Simulation summary

formula  symmetry  method  result
C3Mo2S3Ti4  C2/c  r²SCAN  average Bader volume of Ti 8.6 Å3; average Bader volume of Mo 12.5 Å3; average Bader volume of C 11.9 Å3; average Bader volume of S 18.7 Å3
Ga4Ti5Zn  P4/mmm  r²SCAN  average Bader volume of Ti 12.0 Å3; average Bader volume of Zn 18.4 Å3; average Bader volume of Ga 19.1 Å3
Co4In6Mg  I-42m  r²SCAN  average Bader volume of Mg 8.7 Å3; average Bader volume of Co 15.3 Å3; average Bader volume of In 24.0 Å3
CaFe2P2  I4/mmm  r²SCAN  average Bader volume of Ca 13.4 Å3; average Bader volume of Fe 11.6 Å3; average Bader volume of P 21.7 Å3